Calculated properties

Calculations on a neutral aluminum vacancy defect (12-fold site) in Al3 Co1 (Cmcm) (Co-rich case, periodic cell with 24 atoms) with HSE06 (remark: doubtful: it includes the strain energy of another functional's geometry) yield an energy of formation of 0.60 eV. Calculations on a sheet of ZrP2O6F2 (P-3m1) (3 layers) with HSE06+D3 yield a cleavage energy E_cl of 0.20 J m-2. With PBEsol, we obtain for a neutral lithium self-interstitial in rock-salt lithium fluoride (supercell of 32 atoms) a total spin moment per cell of 1 μ_B and a largest local magnetic moment (spin contribution) of 0.032 μ_B. Calculations on the (110) surface of LaCuO3 (Pbcm) (7.6 Å film) with vdW-DF3-opt2 yield a valence band maximum below the vacuum level of 4.45 eV. Calculations on a (100)-oriented Ba1 Pt2 Zn2 surface (I4/mmm) (t_film = 4.3 Å) with AM05 yield a WF of 2.75 eV. With vdW-DF2, we obtain for a (101̄1)-oriented Ni3 Pd2 surface (R3̄m) (t_film = 4.5 Å) a magnetic moment per atom of 0.52 μ_B/atom. With r2SCAN, we obtain for a neutral selenium-on-sulfur antisite defect in Cd3 S2 Se1 (Immm) (30-atom cell, chemical potentials of the pure elements) an energy of formation of 0.20 eV. With PBEsol, we obtain for Rh2 Ti1 (Cmmm) an atomic volume of 14.0 Å3/atom. Calculations on a (110)-oriented Au1 W1 surface (Pm3̄m) (t_film = 9.0 Å) with PBEsol yield a WF of 5.15 eV. Calculations on a neutral Sr vacancy in SrGeF6 (R-3) (32-atom cell) with HSE06 yield a calculated largest eigenvalue gap in the neighborhood of the Fermi level of 7.768 eV, a calculated HOMO-LUMO gap of 0.064 eV, a total spin moment per cell of 2 μ_B and a largest local magnetic moment (spin contribution) of 0.239 μ_B. With r2SCAN, we obtain for V substituting for Mo in ZrMo2O8 (C2/c) (1 in 8) a cell parameter a of 11.42 Å, a unit-cell edge length b of 7.924 Å, a lattice parameter c of 7.511 Å, an avg. dopant–NN distance (5 neighbors) of 1.826 Å and a volume change per atom of -0.016 %. Calculations on a neutral titanium vacancy defect (next to 3 C) in As1 C1 N1 Ti3 (P3̄m1) (supercell of 48 atoms) with HSE06 yield a DOS near E_F (about ±0.4 eV) of 0.272 states/eV per atom. Calculations on La1 Mg1 Pd2 Zn1 (I4̄m2) with r2SCAN+SOC (remark: doubtful: it includes the strain energy of another functional's geometry) yield a ΔE_f of -0.68 eV per atom. Calculations on Sn substituting for Ni in KNa2NiO2 (I4/mmm) (1 in 5) with r2SCAN (remark: doubtful: two programs disagree under PBEsol) yield a total spin moment per cell of 5 μ_B. With HSE06, we obtain for a neutral rhodium-on-tin antisite defect (site 1 of 3) in Ba2 Ir3 Rh1 Sn4 (P4̄m2) (supercell of 30 atoms) a DOS near E_F (about ±0.4 eV) of 0.479 states/eV per atom. With r2SCAN, we obtain for C5 Hf1 Nb1 Ti3 (R3m) a cell parameter a of 3.135 Å and a lattice parameter c of 38.21 Å. Calculations on tungsten-site silver in Al1 O4 W1 (C2/m) (1-in-8 replacement) with AM05 yield a total spin moment per cell of 0.999 μ_B and a largest local magnetic moment (spin contribution) of 0.450 μ_B. With PBEsol, we obtain for a (100) surface slab of Ag4 Mg2 Sr1 (~11 Å thick, indexed on the ordered crystal's axes, outermost Ag replaced by Zn) a DOS near E_F (about ±0.2 eV) of 0.381 states/eV per atom. With r2SCAN, we obtain for a neutral F vacancy in Cs2HfF4Cl2 (C2/m) (36-atom cell, from the pure elements) an energy of formation of 6.70 eV. With r2SCAN, we obtain for iridium-site manganese (site 1 of 3) in Ge3 Ir4 La2 Ti1 (C222) (1-in-12 replacement) a DOS near E_F (about ±0.4 eV) of 0.672 states/eV per atom, a degree of spin polarisation around E_F of -2.37 %, a total spin moment per cell of 2.941 μ_B and a largest local magnetic moment (spin contribution) of 3.538 μ_B. With r2SCAN, we obtain for a neutral In vacancy in InAl2NP2 (Imm2) (30-atom cell) a total spin moment per cell of 1 μ_B and a largest local magnetic moment (spin contribution) of 0.313 μ_B. Calculations on a neutral aluminum vacancy defect (site 2 of 2) in ordered LaIn₀.₂Al₀.₈ (P4/mmm) (supercell of 40 atoms) with HSE12s yield a DOS near E_F (about ±0.4 eV) of 0.470 states/eV per atom. With PET-OMat-S+D3(BJ) (machine-learned potential), we obtain for magnesium-site rhodium in chalcopyrite magnesium germanium phosphide (1-in-8 replacement) an energy of substitution of 1.17 eV. With PBEsol, we obtain for aluminum-site nickel in sodalite-type tetracalcium trialuminate (1-in-12 replacement) (remark: doubtful) a calculated largest eigenvalue gap in the neighborhood of the Fermi level of 1.575 eV. Calculations on silicon-site vanadium in pyrite-type SiN₂ (1-in-16 replacement) with r2SCAN yield a cell parameter a of 4.463 Å, an avg. dopant–NN distance (6 neighbors) of 1.978 Å and a volume change per atom of 1.529 %. With r2SCAN, we obtain for Sr substituting for K in KAs2 (C2/m) (1 in 12) an energy of substitution of -0.02 eV. With PBEsol, we obtain for Co2 Cs4 F2 S3 Se1 (Cm) a polycrystalline transverse sound velocity of 2.306 km s⁻¹ and a Debye temperature from elastic constants of 274.1 K. Calculations on selenium-site arsenic in Ag2 Ba2 Ni1 O2 Se2 (I4/mmm) (1-in-8 replacement) with r2SCAN yield a cell parameter a of 4.213 Å, a lattice parameter c of 20.01 Å, an avg. dopant–NN distance (4 neighbors) of 2.664 Å and a volume change per atom of -0.500 %. Calculations on a (100)-oriented Ag2 Ca3 Zn1 surface (Cmmm) (t_film = 7.7 Å) with r2SCAN yield a calculated bandgap of 0.00 eV. With HISS, we obtain for a neutral Mo-on-Ti antisite (site 1 of 2) in Ti4NbMo3C4 (R3m) (24-atom cell) a DOS near E_F (about ±0.4 eV) of 0.533 states/eV per atom. With PBEsol, we obtain for a (112̄0)-oriented Ag4 Cu1 In1 surface (P3m1) (t_film = 8.8 Å) (remark: doubtful) a DOS near E_F (about ±0.2 eV) of 0.403 states/eV per atom. Calculations on S4 Se4 Ta1 W3 (Pmm2) with revTPSS yield a DOS near E_F (about ±0.4 eV) of 0.283 states/eV per atom.